Simulation summary

ZnSiN2 (space group R3m), neutral N vacancy defect (v_N) (next to 1 Si), simulation box of 28 atoms | LDA | total spin moment m_s of the cell: 0.977 μ_B | largest atomic spin magnetic moment: 0.261 μ_B
ordered MoS1.5Se0.5 (space group P3m1), neutral S-on-Mo antisite (S_Mo) (next to 6 S), simulation box of 24 atoms | revTPSS (remark: doubtful: the moment doesn't fit the electron count, so bands are partly filled on this k-mesh) | total spin moment m_s of the cell: 0.919 μ_B | largest atomic spin magnetic moment: 0.163 μ_B